First-principles data

At the r2SCAN with a full core hole level, an O atom (neighbours In at 2.07 Å (which has 6 O), In at 2.08 Å (6 O), In at 2.09 Å (6 O)) in amorphous In-Ga-Zn-O (In:Ga:Zn = 10:1:1) (defect-free, quenched sample 6, 1 eV broadening, energy scale calibrated to ZnO's measured peak) (remark: not checked against measurements; a learned potential made the glass) shows a peak cross-section of the O K-edge absorption (1st of 2 peaks) of 1.12 Mb and a peak cross-section of the O K-edge absorption (2nd of 2 peaks) of 0.89 Mb.
At the LAK with a full core hole on r2SCAN geometries level, an O atom (neighbours Ga at 1.86 Å (which has 5 O), Ga at 1.90 Å (4 O), In at 2.12 Å (6 O)) in amorphous In-Ga-Zn-O (In:Ga:Zn = 2:3:1) (defect-free, quenched sample 6, 1 eV broadening, energy scale calibrated to ZnO's measured peak) (remark: not checked against measurements; a learned potential made the glass) shows a peak cross-section of the O K-edge absorption (1st of 3 peaks) of 1.26 Mb, a peak cross-section of the O K-edge absorption (2nd of 3 peaks) of 0.69 Mb and a peak cross-section of the O K-edge absorption (3rd of 3 peaks) of 0.68 Mb.
According to LAK with a full core hole on r2SCAN geometries, an O atom (neighbours Zn at 1.94 Å (which has 4 O), Zn at 1.94 Å (4 O), Zn at 2.10 Å (5 O), In at 2.23 Å (6 O)) in amorphous oxide of In and Zn in the atomic ratio 1:5 (defect-free, quenched sample 3, 1 eV broadening, energy scale calibrated to ZnO's measured peak) (remark: not checked against measurements; a learned potential made the glass) has a peak cross-section of the O K-edge absorption (1st of 3 peaks) of 1.20 Mb, a peak cross-section of the O K-edge absorption (2nd of 3 peaks) of 0.81 Mb and a peak cross-section of the O K-edge absorption (3rd of 3 peaks) of 0.41 Mb.
At the r2SCAN with a full core hole level, an O atom (neighbours In at 2.09 Å (which has 5 O), In at 2.10 Å (6 O), In at 2.16 Å (5 O)) in amorphous oxide of In and Ga in the atomic ratio 1:1 (defect-free, quenched sample 5, 1 eV broadening, energy scale calibrated to ZnO's measured peak) (remark: not checked against measurements; a learned potential made the glass) shows a peak cross-section of the O K-edge absorption (1st of 4 peaks) of 1.03 Mb, a peak cross-section of the O K-edge absorption (2nd of 4 peaks) of 0.64 Mb, a peak cross-section of the O K-edge absorption (3rd of 4 peaks) of 0.70 Mb and a peak cross-section of the O K-edge absorption (4th of 4 peaks) of 0.42 Mb.
According to LAK with a full core hole on r2SCAN geometries, an O atom (of a hydroxyl; neighbours In at 2.16 Å (which has 6 O), In at 2.45 Å (6 O); H at 0.970 Å; 0.97 Å from the defect) at interstitial H (charge +1; as a hydroxyl; nearest metals In at 2.5 Å, In at 2.7 Å, Ga at 3.0 Å, In at 3.2 Å and In at 3.3 Å) in amorphous In-Ga-Zn-O (In:Ga:Zn = 1:4:1) (1 eV broadening, energy scale calibrated to ZnO's measured peak) (remark: not checked against measurements; a learned potential made the glass) has a peak cross-section of the O K-edge absorption (1st of 2 peaks) of 1.43 Mb and a peak cross-section of the O K-edge absorption (2nd of 2 peaks) of 0.76 Mb.
According to LAK with a full core hole on r2SCAN geometries, an O atom (neighbours Ga at 1.86 Å (which has 5 O), Ga at 1.87 Å (4 O), Ga at 1.94 Å (4 O)) in amorphous oxide of Ga and Zn in the atomic ratio 2:1 (defect-free, quenched sample 3, 1 eV broadening, energy scale calibrated to ZnO's measured peak) (remark: not checked against measurements; a learned potential made the glass) has a peak cross-section of the O K-edge absorption (1st of 3 peaks) of 1.15 Mb, a peak cross-section of the O K-edge absorption (2nd of 3 peaks) of 0.95 Mb and a peak cross-section of the O K-edge absorption (3rd of 3 peaks) of 0.46 Mb.
At the r2SCAN with a full core hole level, an O atom (neighbours Ga at 1.84 Å (which has 4 O), Ga at 1.88 Å (5 O), Zn at 2.03 Å (4 O)) in amorphous In-Ga-Zn-O (In:Ga:Zn = 1:2:1) (defect-free, quenched sample 5, 1 eV broadening, energy scale calibrated to ZnO's measured peak) (remark: not checked against measurements; a learned potential made the glass) shows a peak cross-section of the O K-edge absorption (1st of 2 peaks) of 1.36 Mb and a peak cross-section of the O K-edge absorption (2nd of 2 peaks) of 0.33 Mb.
According to LAK with a full core hole on r2SCAN geometries, an O atom (neighbours Zn at 1.98 Å (which has 4 O), In at 2.03 Å (6 O), In at 2.06 Å (5 O)) in amorphous In-Ga-Zn-O (In:Ga:Zn = 5:1:6) (defect-free, quenched sample 5, 1 eV broadening, energy scale calibrated to ZnO's measured peak) (remark: not checked against measurements; a learned potential made the glass) has a peak cross-section of the O K-edge absorption (1st of 4 peaks) of 0.54 Mb, a peak cross-section of the O K-edge absorption (2nd of 4 peaks) of 1.05 Mb, a peak cross-section of the O K-edge absorption (3rd of 4 peaks) of 0.84 Mb and a peak cross-section of the O K-edge absorption (4th of 4 peaks) of 0.45 Mb.
At the LAK with a full core hole on r2SCAN geometries level, an O atom (neighbours Zn at 1.92 Å (which has 4 O), In at 2.10 Å (5 O), In at 2.25 Å (7 O)) in amorphous oxide of In and Zn in the atomic ratio 1:1 (defect-free, quenched sample 7, 1 eV broadening, energy scale calibrated to ZnO's measured peak) (remark: not checked against measurements; a learned potential made the glass) shows a peak cross-section of the O K-edge absorption (1st of 4 peaks) of 0.98 Mb, a peak cross-section of the O K-edge absorption (2nd of 4 peaks) of 0.62 Mb, a peak cross-section of the O K-edge absorption (3rd of 4 peaks) of 0.59 Mb and a peak cross-section of the O K-edge absorption (4th of 4 peaks) of 0.44 Mb.
According to r2SCAN with half a core hole, an O atom (neighbours Zn at 1.96 Å (which has 4 O), Zn at 2.01 Å (5 O), In at 2.09 Å (5 O), In at 2.52 Å (6 O)) in amorphous oxide of In and Zn in the atomic ratio 2:1 (defect-free, quenched sample 2, 1 eV broadening, energy scale calibrated to ZnO's measured peak) (remark: not checked against measurements; a learned potential made the glass) has a peak cross-section of the O K-edge absorption (the only peak) of 1.28 Mb.
According to r2SCAN with half a core hole, an O atom (of a hydroxyl; neighbours Ga at 2.07 Å (which has 5 O), In at 2.12 Å (4 O); H at 0.979 Å; 0.98 Å from the defect) at interstitial H (charge +1; as a hydroxyl; nearest metals Ga at 2.5 Å, In at 2.6 Å, In at 2.7 Å, Ga at 2.9 Å and Zn at 3.0 Å) in amorphous In-Ga-Zn-O (In:Ga:Zn = 1:1:2) (1 eV broadening, energy scale calibrated to ZnO's measured peak) (remark: not checked against measurements; a learned potential made the glass) has a peak cross-section of the O K-edge absorption (1st of 2 peaks) of 1.06 Mb and a peak cross-section of the O K-edge absorption (2nd of 2 peaks) of 1.20 Mb.
At the r2SCAN with a full core hole level, an O atom (neighbours Ga at 1.89 Å (which has 4 O), Zn at 2.00 Å (4 O), In at 2.15 Å (5 O), Zn at 2.16 Å (3 O); 2.4 Å from the defect) at an O vacancy (charge 0; the missing O was bonded to 1 Ga and 3 Zn; nearest metals Zn at 1.5 Å, Ga at 2.2 Å, Zn at 2.4 Å, Zn at 2.6 Å and Ga at 3.1 Å) in amorphous In-Ga-Zn oxide (In:Ga:Zn = 1:3:6) (1 eV broadening, energy scale calibrated to ZnO's measured peak) (remark: not checked against measurements; a learned potential made the glass; it may ionize in a larger cell) shows a peak cross-section of the O K-edge absorption (1st of 2 peaks) of 1.10 Mb and a peak cross-section of the O K-edge absorption (2nd of 2 peaks) of 0.50 Mb.
At the LAK with a full core hole on r2SCAN geometries level, an O atom (neighbours Ga at 1.85 Å (which has 4 O), Ga at 1.96 Å (5 O), Zn at 2.01 Å (4 O), Ga at 2.18 Å (5 O)) in amorphous oxide of Ga and Zn in the atomic ratio 1:1 (defect-free, quenched sample 5, 1 eV broadening, energy scale calibrated to ZnO's measured peak) (remark: not checked against measurements; a learned potential made the glass) shows a peak cross-section of the O K-edge absorption (1st of 2 peaks) of 1.01 Mb and a peak cross-section of the O K-edge absorption (2nd of 2 peaks) of 1.00 Mb.
According to LAK with a full core hole on r2SCAN geometries, an O atom (neighbours Zn at 1.90 Å (which has 4 O), Zn at 1.91 Å (4 O), Zn at 1.92 Å (4 O); 2.16 Å from the defect) at an O vacancy (charge 0; the missing O was bonded to 2 In and 2 Zn; nearest metals Zn at 2.1 Å, Zn at 2.2 Å, In at 2.3 Å, In at 2.6 Å and Zn at 3.3 Å) in amorphous oxide of In and Zn in the atomic ratio 1:2 (1 eV broadening, energy scale calibrated to ZnO's measured peak) (remark: not checked against measurements; a learned potential made the glass) has a peak cross-section of the O K-edge absorption (1st of 3 peaks) of 0.77 Mb, a peak cross-section of the O K-edge absorption (2nd of 3 peaks) of 0.71 Mb and a peak cross-section of the O K-edge absorption (3rd of 3 peaks) of 0.61 Mb.
At the r2SCAN with a full core hole level, an O atom (neighbours Ga at 2.11 Å (which has 5 O), In at 2.18 Å (6 O), In at 2.18 Å (6 O), In at 2.31 Å (5 O)) in amorphous In-Ga oxide (In:Ga = 1:2) (defect-free, quenched sample 2, 1 eV broadening, energy scale calibrated to ZnO's measured peak) (remark: not checked against measurements; a learned potential made the glass) shows a peak cross-section of the O K-edge absorption (1st of 4 peaks) of 0.88 Mb, a peak cross-section of the O K-edge absorption (2nd of 4 peaks) of 0.81 Mb, a peak cross-section of the O K-edge absorption (3rd of 4 peaks) of 0.89 Mb and a peak cross-section of the O K-edge absorption (4th of 4 peaks) of 0.30 Mb.
According to LAK with a full core hole on r2SCAN geometries, an O atom (of a hydroxyl; neighbours In at 2.08 Å (which has 6 O), In at 2.13 Å (6 O), Zn at 2.15 Å (5 O); H at 1.005 Å; 1.01 Å from the defect) at interstitial H (charge +1; as a hydroxyl; nearest metals In at 2.5 Å, Ga at 2.5 Å, In at 2.6 Å, In at 2.7 Å and Zn at 2.8 Å) in amorphous In-Ga-Zn oxide (In:Ga:Zn = 3:1:2) (1 eV broadening, energy scale calibrated to ZnO's measured peak) (remark: not checked against measurements; a learned potential made the glass) has a peak cross-section of the O K-edge absorption (1st of 3 peaks) of 0.59 Mb, a peak cross-section of the O K-edge absorption (2nd of 3 peaks) of 1.47 Mb and a peak cross-section of the O K-edge absorption (3rd of 3 peaks) of 0.80 Mb.